First-principles data

Compound	Symmetry	System	Theory	Remark	Result
IrPt₄	Immm	-	TASK	-	density of states within about 0.2 eV of the Fermi energy 1.370 states/eV per atom
CaIrAl₄Si₂	P4/mmm	+1.2% shear strain between [100] and [001]	SOGGA	-	density of states within about 0.2 eV of the Fermi energy 0.201 states/eV per atom; strain-induced change in total energy 0.491 meV per atom; shear stress component 0.736 GPa
CeRu₂As₂	I4/mmm	+2% biaxial strain in the (001) plane	DFT (LDA)	-	density of states within about 0.2 eV of the Fermi energy 1.523 states/eV per atom; electron spin polarization in an energy window around E_F 45.49 %; maximum local spin moment 0.428 Bohr magnetons
MnCoCd₂	P4/mmm	-	rVV10	-	density of states within about 0.2 eV of the Fermi energy 0.800 states/eV per atom; mean Fermi velocity ⟨v_F⟩ 3.239 10⁵ m/s; electron spin polarization in an energy window around E_F -55.10 %; maximum local spin moment 3.635 Bohr magnetons; magnetocrystalline anisotropy energy (positive for an easy axis) -0.143 meV per atom; magnetocrystalline anisotropy energy density (positive for an easy axis) -1.383 MJ/m³
Ti₄Pt₅Pd	P4/mmm	-	DFT (r2SCAN)	-	density of states within about 0.2 eV of the Fermi energy 1.049 states/eV per atom
LuTe	P-6m2	on the lattice of HfTe	hybrid DFT (HSE06)	-	density of states within about 0.2 eV of the Fermi energy 0.753 states/eV per atom; mean Fermi velocity ⟨v_F⟩ 4.813 10⁵ m/s
AlNb₂Mo	Fm3̄m	-	rSCAN	-	density of states within about 0.2 eV of the Fermi energy 1.048 states/eV per atom; mean Fermi velocity ⟨v_F⟩ 3.040 10⁵ m/s
Lu₃S₄	C2/m	-	vdW-DF2	-	density of states within about 0.2 eV of the Fermi energy 0.245 states/eV per atom
Rh₂RuAl₄	R3m	-	DFT (PBEsol)	doubtful: the average over energy may be far from the value at the Fermi level itself, and can even change the other way	density of states within about 0.2 eV of the Fermi energy 0.609 states/eV per atom
LaSc2Si4	Immm	-1.5% biaxial strain in the (001) plane, other dimensions held	SG4	-	density of states within about 0.2 eV of the Fermi energy 0.418 states/eV per atom; strain-induced change in total energy 7.198 meV per atom; average in-plane stress (σ_xx + σ_yy)/2 (tensile > 0) -4.098 GPa
ScIrCoGe	F4̄3m	-	DFT (PBEsol)	-	density of states within about 0.2 eV of the Fermi energy 0.329 states/eV per atom; mean Fermi velocity ⟨v_F⟩ 4.370 10⁵ m/s; electron spin polarization in an energy window around E_F 85.72 %; isotropic shear modulus μ (Hill approximation) 61.61 GPa; VRH Young's modulus 166.8 GPa; elastic stiffness constant C11 247.8 GPa
RuCo₅Al₄	P4/mmm	at 5 GPa	MN15-L	-	density of states within about 0.2 eV of the Fermi energy 0.430 states/eV per atom; electron spin polarization in an energy window around E_F -13.85 %; maximum local spin moment 1.676 Bohr magnetons